{"compound": "β-silicon nitride", "space_group": "P63/m", "system": "Mg_Si–V_N center, charge 0, spin 1/2, on the N site with 3 Si at a mean 1.73 Å, about Cs symmetry, nucleus: Si with 4 N at 1.72 to 1.76 Å, 4.75 Å from the atom with the most spin, mean of 2 alike", "method": "DD-PBE0 on HSE06 geometries", "remark": "this charge is never the stable one", "Voronoi spin population of the atom [electrons]": 0.003}
{"compound": "4H-silicon carbide", "space_group": "P63mc", "system": "V_Si–O_i center, 4H polytype, charge -1, spin 1/2, on the hexagonal site of Si, about Cs symmetry, nucleus: Si with 4 C at 1.84 to 1.90 Å, 1.84 Å from the atom with the most spin", "method": "hybrid DFT (HSE06)", "Voronoi spin population of the atom [electrons]": 0.005, "N_s↑ − N_s↓ in the atom's PAW sphere [electrons]": -0.003, "p-projected spin magnetization within the atom's PAW sphere [electrons]": -0.008, "d contribution to the site's PAW-sphere spin magnetisation [electrons]": 0.009}